* Al2Cl5F (I4/mmm): SevenNet-l3i5 (machine-learned potential) (remark: doubtful: the cell and its end members may not have kept one structure) AlF3–AlCl3 mixing energy (Pm-3m endmembers as reference) 52.50 meV atom⁻¹